Calculated properties

Formula; Functional; Remark; log10 of the first-order rate coefficient at the high-pressure limit, in s⁻¹, at 200 °C; log10 of the first-order rate coefficient at the high-pressure limit, in s⁻¹, at 300 °C; log10 of the first-order rate coefficient at the high-pressure limit, in s⁻¹, at 400 °C
gas-phase reaction GeH3(NCO) → GeH2 + HNCO; transition-state theory on ωB97M(2)//PBE0-D3(BJ); not checked against measurements; -15.1; -10.1; -6.5
gas-phase reaction ZnH(NH2) → Zn + NH3; transition-state theory on ωB97M(2)//PBE0-D3(BJ); not checked against measurements; -18.3; -12.7; -8.8